Simulation summary

Q: What does scalar-relativistic Hartree-Fock give for an isolated pair of neutral Sr and Sn atoms (lowest electronic state found, relative to the separate atoms) (remark: not checked against measurements)?
A: The potential energy of interaction with the atoms 0.7 Å apart is 970.0 eV, the potential energy of interaction with the atoms 0.8 Å apart is 587.4 eV, the potential energy of interaction with the atoms 0.9 Å apart is 364.7 eV, the potential energy of interaction with the atoms 1 Å apart is 236.3 eV, the potential energy of interaction with the atoms 1.1 Å apart is 158.9 eV and the potential energy of interaction with the atoms 1.2 Å apart is 109.7 eV.

Q: What does scalar-relativistic r²SCAN give for an isolated pair of neutral Na and Pd atoms (lowest electronic state found, relative to the separate atoms) (remark: not checked against measurements)?
A: The potential energy of interaction with the atoms 0.5 Å apart is 987.8 eV, the potential energy of interaction with the atoms 0.6 Å apart is 554.0 eV, the potential energy of interaction with the atoms 0.7 Å apart is 330.8 eV, the potential energy of interaction with the atoms 0.8 Å apart is 205.8 eV, the potential energy of interaction with the atoms 0.9 Å apart is 131.0 eV and the potential energy of interaction with the atoms 1 Å apart is 83.82 eV.

Task: estimate the scalar-relativistic MP2 result for an isolated neutral Na–Mn atom pair (lowest electronic state found, relative to the separate atoms) (remark: not checked against measurements).
Answer: potential energy of interaction with the atoms 1 Å apart 55.76 eV, potential energy of interaction with the atoms 1.1 Å apart 36.85 eV, potential energy of interaction with the atoms 1.2 Å apart 24.62 eV, potential energy of interaction with the atoms 1.3 Å apart 16.75 eV, potential energy of interaction with the atoms 1.4 Å apart 11.58 eV and potential energy of interaction with the atoms 1.5 Å apart 8.649 eV

Task: estimate the scalar-relativistic CCSD(T) result for an isolated neutral Co–Ta atom pair (lowest electronic state found, relative to the separate atoms) (remark: not checked against measurements; lacks spin-orbit coupling, which matters here; less sure, as one determinant describes the pair poorly).
Answer: potential energy of interaction with the atoms 1.8 Å apart -1.223 eV and potential energy of interaction with the atoms 2 Å apart -1.673 eV

Q: What does scalar-relativistic PBE0 give for an isolated neutral C–Xe atom pair (lowest electronic state found, relative to the separate atoms) (remark: not checked against measurements)?
A: The potential energy of interaction with the atoms 1.6 Å apart is 4.585 eV, the potential energy of interaction with the atoms 1.8 Å apart is 1.575 eV, the potential energy of interaction with the atoms 2 Å apart is 0.364 eV, the potential energy of interaction with the atoms 2.2 Å apart is -0.092 eV and the potential energy of interaction with the atoms 2.4 Å apart is -0.227 eV.

Task: estimate the scalar-relativistic Hartree-Fock result for an isolated neutral Ag–I atom pair (lowest electronic state found, relative to the separate atoms) (remark: not checked against measurements).
Answer: potential energy of interaction with the atoms 0.8 Å apart 709.5 eV, potential energy of interaction with the atoms 0.9 Å apart 455.1 eV, potential energy of interaction with the atoms 1 Å apart 290.9 eV, potential energy of interaction with the atoms 1.1 Å apart 184.4 eV, potential energy of interaction with the atoms 1.2 Å apart 117.6 eV and potential energy of interaction with the atoms 1.3 Å apart 75.67 eV

Task: estimate the scalar-relativistic Hartree-Fock result for an isolated neutral Li–F atom pair (lowest electronic state found, relative to the separate atoms) (remark: not checked against measurements).
Answer: potential energy of interaction with the atoms 0.25 Å apart 434.6 eV, potential energy of interaction with the atoms 0.3 Å apart 286.4 eV, potential energy of interaction with the atoms 0.35 Å apart 197.3 eV, potential energy of interaction with the atoms 0.4 Å apart 141.9 eV, potential energy of interaction with the atoms 0.45 Å apart 106.5 eV and potential energy of interaction with the atoms 0.5 Å apart 83.22 eV

Q: What does scalar-relativistic r²SCAN give for an isolated pair of neutral Cl and Sr atoms (lowest electronic state found, relative to the separate atoms) (remark: not checked against measurements)?
A: The potential energy of interaction with the atoms 0.2 Å apart is 11750.6 eV, the potential energy of interaction with the atoms 0.25 Å apart is 7190.9 eV, the potential energy of interaction with the atoms 0.3 Å apart is 4694.8 eV, the potential energy of interaction with the atoms 0.35 Å apart is 3249.4 eV, the potential energy of interaction with the atoms 0.4 Å apart is 2348.3 eV and the potential energy of interaction with the atoms 0.45 Å apart is 1701.5 eV.

Task: estimate the scalar-relativistic CCSD(T) result for an isolated neutral O–In atom pair (lowest electronic state found, relative to the separate atoms) (remark: not checked against measurements).
Answer: potential energy of interaction with the atoms 1.1 Å apart 36.54 eV, potential energy of interaction with the atoms 1.2 Å apart 20.83 eV, potential energy of interaction with the atoms 1.3 Å apart 10.73 eV, potential energy of interaction with the atoms 1.4 Å apart 4.411 eV, potential energy of interaction with the atoms 1.5 Å apart 0.599 eV and potential energy of interaction with the atoms 1.6 Å apart -1.591 eV

Q: What does scalar-relativistic ωB97M-V give for an isolated neutral S–Zn atom pair (lowest electronic state found, relative to the separate atoms) (remark: not checked against measurements)?
A: The potential energy of interaction with the atoms 1.1 Å apart is 40.92 eV, the potential energy of interaction with the atoms 1.2 Å apart is 26.00 eV, the potential energy of interaction with the atoms 1.3 Å apart is 16.03 eV, the potential energy of interaction with the atoms 1.4 Å apart is 9.355 eV, the potential energy of interaction with the atoms 1.5 Å apart is 4.944 eV and the potential energy of interaction with the atoms 1.6 Å apart is 2.105 eV.

Q: What does scalar-relativistic PBE0 give for an isolated pair of neutral Cu and Ge atoms (lowest electronic state found, relative to the separate atoms) (remark: not checked against measurements)?
A: The potential energy of interaction with the atoms 0.25 Å apart is 9539.2 eV, the potential energy of interaction with the atoms 0.3 Å apart is 6254.4 eV, the potential energy of interaction with the atoms 0.35 Å apart is 4193.0 eV, the potential energy of interaction with the atoms 0.4 Å apart is 2832.1 eV, the potential energy of interaction with the atoms 0.45 Å apart is 1983.4 eV and the potential energy of interaction with the atoms 0.5 Å apart is 1439.1 eV.

Q: What does scalar-relativistic PBE0 give for an isolated pair of neutral P and Rh atoms (lowest electronic state found, relative to the separate atoms) (remark: not checked against measurements)?
A: The potential energy of interaction with the atoms 0.5 Å apart is 1245.7 eV, the potential energy of interaction with the atoms 0.6 Å apart is 712.1 eV, the potential energy of interaction with the atoms 0.7 Å apart is 432.3 eV, the potential energy of interaction with the atoms 0.8 Å apart is 268.6 eV, the potential energy of interaction with the atoms 0.9 Å apart is 163.5 eV and the potential energy of interaction with the atoms 1 Å apart is 97.89 eV.

Q: What does scalar-relativistic ωB97M-V give for an isolated neutral P–Ir atom pair (lowest electronic state found, relative to the separate atoms) (remark: not checked against measurements; lacks spin-orbit coupling, which matters here)?
A: The potential energy of interaction with the atoms 1.5 Å apart is 5.421 eV, the potential energy of interaction with the atoms 1.6 Å apart is 0.754 eV, the potential energy of interaction with the atoms 1.8 Å apart is -3.386 eV and the potential energy of interaction with the atoms 2 Å apart is -3.928 eV.

Task: estimate the scalar-relativistic LDA result for an isolated pair of neutral B and P atoms (lowest electronic state found, relative to the separate atoms) (remark: not checked against measurements).
Answer: potential energy of interaction with the atoms 1.3 Å apart -0.063 eV, potential energy of interaction with the atoms 1.4 Å apart -2.423 eV and potential energy of interaction with the atoms 1.5 Å apart -3.660 eV

Q: What does scalar-relativistic ωB97M-V give for an isolated neutral H–Na atom pair (lowest electronic state found, relative to the separate atoms) (remark: not checked against measurements)?
A: The potential energy of interaction with the atoms 0.6 Å apart is 20.69 eV, the potential energy of interaction with the atoms 0.7 Å apart is 13.96 eV, the potential energy of interaction with the atoms 0.8 Å apart is 9.531 eV, the potential energy of interaction with the atoms 0.9 Å apart is 6.286 eV, the potential energy of interaction with the atoms 1 Å apart is 3.830 eV and the potential energy of interaction with the atoms 1.1 Å apart is 1.986 eV.

Task: estimate the scalar-relativistic MP2 result for an isolated neutral Ti–Se atom pair (lowest electronic state found, relative to the separate atoms) (remark: not checked against measurements).
Answer: potential energy of interaction with the atoms 0.25 Å apart 8068.9 eV, potential energy of interaction with the atoms 0.3 Å apart 5255.6 eV, potential energy of interaction with the atoms 0.35 Å apart 3629.2 eV, potential energy of interaction with the atoms 0.4 Å apart 2563.3 eV, potential energy of interaction with the atoms 0.45 Å apart 1786.6 eV and potential energy of interaction with the atoms 0.5 Å apart 1278.9 eV

Q: What does scalar-relativistic LDA give for an isolated neutral Ne–K atom pair (lowest electronic state found, relative to the separate atoms) (remark: not checked against measurements)?
A: The potential energy of interaction with the atoms 2.6 Å apart is 0.026 eV, the potential energy of interaction with the atoms 2.8 Å apart is -0.001 eV and the potential energy of interaction with the atoms 3 Å apart is -0.012 eV.

Task: estimate the scalar-relativistic MP2 result for an isolated pair of neutral Zn and Sb atoms (lowest electronic state found, relative to the separate atoms) (remark: not checked against measurements).
Answer: potential energy of interaction with the atoms 2.4 Å apart 0.272 eV and potential energy of interaction with the atoms 2.6 Å apart 0.053 eV

Q: What does scalar-relativistic ωB97M-V give for an isolated neutral P–Y atom pair (lowest electronic state found, relative to the separate atoms) (remark: not checked against measurements)?
A: The potential energy of interaction with the atoms 1.8 Å apart is 1.434 eV, the potential energy of interaction with the atoms 2 Å apart is -1.659 eV and the potential energy of interaction with the atoms 2.2 Å apart is -2.714 eV.

Task: estimate the scalar-relativistic LDA result for an isolated neutral He–Re atom pair (lowest electronic state found, relative to the separate atoms) (remark: not checked against measurements; lacks spin-orbit coupling, which matters here).
Answer: potential energy of interaction with the atoms 3.25 Å apart -0.003 eV

Q: What does scalar-relativistic PBE0 give for an isolated pair of neutral W and Bi atoms (lowest electronic state found, relative to the separate atoms) (remark: not checked against measurements; lacks spin-orbit coupling, which matters here)?
A: The potential energy of interaction with the atoms 2 Å apart is 2.840 eV, the potential energy of interaction with the atoms 2.2 Å apart is -0.762 eV and the potential energy of interaction with the atoms 2.4 Å apart is -2.029 eV.

Q: What does scalar-relativistic MP2 give for an isolated neutral Pd–Cs atom pair (lowest electronic state found, relative to the separate atoms) (remark: not checked against measurements)?
A: The potential energy of interaction with the atoms 2 Å apart is 0.631 eV, the potential energy of interaction with the atoms 2.2 Å apart is -0.983 eV and the potential energy of interaction with the atoms 2.4 Å apart is -1.390 eV.

Q: What does scalar-relativistic CCSD(T) give for an isolated neutral Li–Ta atom pair (lowest electronic state found, relative to the separate atoms) (remark: not checked against measurements)?
A: The potential energy of interaction with the atoms 0.4 Å apart is 686.1 eV, the potential energy of interaction with the atoms 0.45 Å apart is 492.0 eV, the potential energy of interaction with the atoms 0.5 Å apart is 359.3 eV and the potential energy of interaction with the atoms 0.6 Å apart is 202.3 eV.

Task: estimate the scalar-relativistic ωB97M-V result for an isolated neutral B–Ir atom pair (lowest electronic state found, relative to the separate atoms) (remark: not checked against measurements; lacks spin-orbit coupling, which matters here).
Answer: potential energy of interaction with the atoms 0.7 Å apart 192.9 eV, potential energy of interaction with the atoms 0.8 Å apart 112.6 eV, potential energy of interaction with the atoms 0.9 Å apart 64.63 eV, potential energy of interaction with the atoms 1 Å apart 35.60 eV, potential energy of interaction with the atoms 1.1 Å apart 18.39 eV and potential energy of interaction with the atoms 1.2 Å apart 8.074 eV